First-principles data

According to PW6B95-D3(BJ)//ωB97X-D3(BJ), the reactant complex (RC) of CH₃CH₂OH + Si(O)(OSiH₃)₂ → Si(OH)(OSiH₃)₂(OCH₂CH₃) (gas phase) (singlet; second reactant: a molecular model of a silanone, which is an Si=O; surface modeled: silica) (remark: not checked against measurements) has an enthalpy at 298 K relative to the separated reactants of -111.4 kJ/mol.
According to ωB97M-V//ωB97X-D3(BJ), the reactant complex of the gas-phase reaction MoO2Br2 + SiH3OH → MoO2(OSiH3)Br + HBr (singlet; second reactant: a molecular model of a lone silanol, in its smallest model; surface modeled: silica) (remark: not checked against measurements) has an enthalpy at 298 K relative to the separated reactants of -34.7 kJ/mol.
At the PBE0-D3(BJ)//ωB97X-D3(BJ) level, the prereaction complex for the ligand exchange CuCl(g) + Zn(C₂H₅)₂(g) → Cu(C₂H₅)(g) + Zn(C₂H₅)Cl(g) (singlet state) (remark: not checked against measurements) shows an enthalpy at 298 K relative to the separated reactants of -136.9 kJ/mol.
At the r2SCAN-D4//ωB97X-D3(BJ) level, the product complex of the gas-phase reaction Zr(N(CH3)2)4 + HOSiH2OSiH2OH → Zr(OSiH2OSiH2OH)(N(CH3)2)3 + HN(CH3)2 (singlet; path: proton relay through the neighboring OH; second reactant: a molecular model of a pair of neighbouring silanols; surface modeled: silica) (remark: not checked against measurements) shows an enthalpy at 298 K relative to the separated reactants of -177.6 kJ/mol.
At the PBE0-D3(BJ)//ωB97X-D3(BJ) level, the product complex of the gas-phase reaction Hf(CH3O)3Cp + HOSiH2OSiH2OH → Hf(OSiH2OSiH2OH)(CH3O)2Cp + CH3OH (singlet; path: direct proton transfer from the second OH; second reactant: a molecular model of a pair of neighbouring silanols; surface modeled: silica) (remark: not checked against measurements) shows an enthalpy at 298 K relative to the separated reactants of -96.4 kJ/mol.
At the PW6B95-D3(BJ)//ωB97X-D3(BJ) level, the reactant complex of the gas-phase protolysis GaF3 + CH3OH → Ga(CH3O)F2 + HF (singlet) (remark: not checked against measurements) shows an enthalpy at 298 K relative to the separated reactants of -115.2 kJ/mol.
According to ωB97M-V//ωB97X-D3(BJ), the product adduct in the gas-phase ligand-exchange reaction of InF₃ with SiH₂Cl₂ to give InClF₂ and SiH₂ClF (singlet state) (remark: not checked against measurements) has an enthalpy at 298 K relative to the separated reactants of -171.1 kJ/mol.
At the PW6B95-D3(BJ)//ωB97X-D3(BJ) level, an intermediate species in the vapor-phase ligand exchange of NbCl₅ with AlH(CH₃)₂ producing NbHCl₄ and Al(CH₃)₂Cl (2S+1 = 1, both reactant-side and product-side bonds present) (remark: not checked against measurements) shows an enthalpy at 298 K relative to the separated reactants of -142.4 kJ/mol.
According to r2SCAN-D4//ωB97X-D3(BJ), the pre-reactive complex for the oxidative addition reaction Co(CO)₂(NO) + HI → CoHI(CO)₂(NO) in the gas phase (singlet state) (remark: not checked against measurements; spin-contaminated) has an enthalpy at 298 K relative to the separated reactants of -68.0 kJ/mol.
According to ωB97M-V//ωB97X-D3(BJ), an intermediate species in the vapor-phase ligand exchange of MoOCl₃ with AlH(CH₃)₂ producing MoH(O)Cl₂ and Al(CH₃)₂Cl (doublet, with both the old and the new bonds) (remark: not checked against measurements) has an enthalpy at 298 K relative to the separated reactants of -161.9 kJ/mol.
According to PW6B95-D3(BJ)//ωB97X-D3(BJ), an intermediate of the gas-phase ligand exchange MoCp(CO)2(NO) + AlH3 → MoH(CO)2(NO) + AlH2Cp (singlet, with both the old and the new bonds) (remark: not checked against measurements) has an enthalpy at 298 K relative to the separated reactants of -37.3 kJ/mol.
At the PW6B95-D3(BJ)//ωB97X-D3(BJ) level, the prereaction complex for gas-phase formation of Ru(NH₂NH)F₄ and HF from RuF₅ and N₂H₄ by protonolysis (quartet spin state) (remark: not checked against measurements; spin-contaminated) shows an enthalpy at 298 K relative to the separated reactants of -161.5 kJ/mol.
At the ωB97M-V//ωB97X-D3(BJ) level, the product complex of the gas-phase silylation Al(CH3)2Cl + Si2H6 → Al(SiH3)(CH3)Cl + SiH3CH3 (singlet) (remark: not checked against measurements) shows an enthalpy at 298 K relative to the separated reactants of -21.2 kJ/mol.
At the ωB97M-V//ωB97X-D3(BJ) level, the product adduct in the gas-phase ligand-exchange reaction of Ni(CH₂CHCH₂)₂ with Si₂H₆ to give NiH(CH₂CHCH₂) and CH₂CHCH₂SiH₂SiH₃ (singlet state) (remark: not checked against measurements) shows an enthalpy at 298 K relative to the separated reactants of -24.2 kJ/mol.
According to PW6B95-D3(BJ)//ωB97X-D3(BJ) (ωB97X-V for some structures), the reactant complex of the gas-phase reaction Ru(cymene) + Si(OH)4 → RuH(OSi(OH)3)(cymene) (triplet; second reactant: a molecular model of a silanol, in a model with no Si-H; surface modeled: silica; cymene: p-cymene) (remark: not checked against measurements) has an enthalpy at 298 K relative to the separated reactants of -71.7 kJ/mol.
According to PW6B95-D3(BJ)//ωB97X-D3(BJ), the Al(CH₃)₂Cl···OH pre-reaction complex for gas-phase abstraction leading to Al(CH₂)(CH₃)Cl + H₂O (S = 1/2) (remark: not checked against measurements) has an enthalpy at 298 K relative to the separated reactants of -221.7 kJ/mol.
At the PBE0-D3(BJ)//ωB97X-D3(BJ) level, the product adduct in the gas-phase ligand-exchange reaction of PtCl₂(CO)₂ with AlH₃ to give PtHCl(CO)₂ and AlH₂Cl (singlet state) (remark: not checked against measurements) shows an enthalpy at 298 K relative to the separated reactants of -174.6 kJ/mol.
At the PW6B95-D3(BJ)//ωB97X-D3(BJ) level, the reactant complex of the gas-phase ligand exchange Nb(CH3)3Cl2 + AlH3 → NbH(CH3)2Cl2 + AlH2(CH3) (singlet) (remark: not checked against measurements) shows an enthalpy at 298 K relative to the separated reactants of -108.7 kJ/mol.
At the ωB97M-V//ωB97X-D3(BJ) level, an intermediate species in the vapor-phase ligand exchange of WCl₆ with AlI₃ producing WCl₅I and AlClI₂ (on the singlet surface but off the reaction path, with the old bonds as well as the new) (remark: not checked against measurements) shows an enthalpy at 298 K relative to the separated reactants of 7.4 kJ/mol.
At the PW6B95-D3(BJ)//ωB97X-D3(BJ) level, the product complex of the gas-phase ligand exchange Pt(MeCp)(CH3)3 + AlCl3 → Pt(MeCp)(CH3)2Cl + Al(CH3)Cl2 (singlet state) (remark: not checked against measurements) shows an enthalpy at 298 K relative to the separated reactants of -68.1 kJ/mol.
According to r2SCAN-D4//ωB97X-D3(BJ), an intermediate of the gas-phase reaction Al(CH3CH(CH3)O)(CH3)2 + cyclo[OSiH2OSiH2OSiH2] → Al(OSiH2OSiH2OSiH2OCH(CH3)2)(CH3)2 (singlet, with both the old and the new bonds; second reactant: a molecular model of a siloxane ring of three Si; surface modeled: silica) (remark: not checked against measurements) has an enthalpy at 298 K relative to the separated reactants of -95.8 kJ/mol.
At the r2SCAN-D4//ωB97X-D3(BJ) level, the prereaction complex for the ligand exchange RuF₅(g) + Zn(C₂H₅)₂(g) → Ru(C₂H₅)F₄(g) + Zn(C₂H₅)F(g) (quartet spin state) (remark: not checked against measurements; spin-contaminated) shows an enthalpy at 298 K relative to the separated reactants of -173.5 kJ/mol.
According to ωB97M-V//ωB97X-D3(BJ), an intermediate of the gas-phase ligand exchange ScBr3 + AlH(CH3)2 → ScHBr2 + Al(CH3)2Br (singlet, with both the old and the new bonds) (remark: not checked against measurements) has an enthalpy at 298 K relative to the separated reactants of -151.8 kJ/mol.
According to ωB97M-V//ωB97X-D3(BJ), the reactant complex (RC) of WCl₅(g) + Si(OOH)(OSiH₃)₃(g) → W(OOSi(OSiH₃)₃)Cl₄(g) + HCl(g) (doublet; second reactant: a molecular model of a hydroperoxide; surface modeled: silica) (remark: not checked against measurements; strong spin-orbit coupling is left out) has an enthalpy at 298 K relative to the separated reactants of -84.4 kJ/mol.